C14H14Br4Hg2S2 in C2/c | r2SCAN+rVV10 | average atomic basin volume of mercury from Bader analysis 23.6 Å³ | average atomic basin volume of carbon from Bader analysis 10.9 Å³ | average atomic basin volume of hydrogen from Bader analysis 6.2 Å³ | average atomic basin volume of sulfur from Bader analysis 22.7 Å³ | average atomic basin volume of bromine from Bader analysis 36.1 Å³
DyAgGe in P-62m | r2SCAN | Ge 4p PDOS per atom integrated over occupied states 3.3 | mean energy of the filled germanium 4p states measured from the Fermi level -2.61 eV
Fe₅Ir in P4/mmm, No. 123 | r2SCAN | elastic stiffness C11 281 GPa | elastic stiffness C12 149 GPa | elastic stiffness C13 169 GPa | elastic stiffness C33 284 GPa | elastic stiffness C44 112 GPa | elastic stiffness C66 129 GPa
Sr₂MgReN₄ in P2₁/m, No. 11 | r2SCAN | average Sr Bader charge 1.47 e | average Mg Bader charge 1.68 e | average Re Bader charge 2.00 e | average N Bader charge -1.66 e